Formula, Symmetry, Theory, Remark, Result, observed
Fe2MnO8Sr3, P4/mmm, r2SCAN meta-GGA, -, net magnetic moment μ 0.00 μ_B/atom, -
cesium selenate, Pnma, r2SCAN meta-GGA, -, mass per unit volume 4.44 g/cc; E_compound − E_competing phases -180 meV atom⁻¹; cohesive energy E_c 3.74 eV/atom, density = 4.45 g/cm³
MnTi2Cl6, C2/m, r2SCAN+U+rVV10, -, mass per unit volume 2.93 g/cc; E_compound − E_competing phases 0 meV atom⁻¹, -
Ca2I5SbTe, C2/m, HSE06 hybrid DFT, -, computed smallest valence-to-conduction band separation at the same k-point 2.06 eV, -
hexagonal rubidium hexafluorogermanate, P63mc, GGA-PBE, -, mass per unit volume 3.70 g/cc; E_compound − E_competing phases -90 meV atom⁻¹; cohesive energy E_c 4.11 eV/atom, -
phosphine, P213, r2SCAN+D4, -, computed VBM–CBM gap 4.70 eV, -
Fe2P2Ti, P-3m1, r2SCAN meta-GGA, -, heat of formation -0.64 eV/atom, -
CsTc3Te3, Immm, r2SCAN+rVV10, the magnetic order is undecided, net magnetic moment μ 0.00 μ_B/atom, -